DFT results

compound, case, method, remark, pre-kick mean Hf-Cl bond length to the surface [angstrom], interatomic distance in the Cl–Hf bond to the surface before momentum transfer [angstrom], average intra-group Hf-Cl bond length before the kick [angstrom], initial net Bader charge of the group [e], QTAIM charge of the kicked Hf atom prior to the kick [e], average net atomic charge (Bader) per Cl atom bonded to it before the recoil is applied [e]
initially bare amorphous HfO2 surface with O replaced by 2 Cl (7.5 per nm²), "recoil ejection of HfCl4 from the surface, kick along the outward normal to the group HfCl4 as a whole with ligands that it shared with its neighbours, which has 2 Hf-Cl and 1 Cl-Hf bonds to the surface and whose Hf lies 1.39 Å below the highest atom, 1.19 nm² cell at 0 K", DFT (r2SCAN), a learned potential made the glass, 2.62, 2.47, 2.41, -0.04, 2.36, -0.67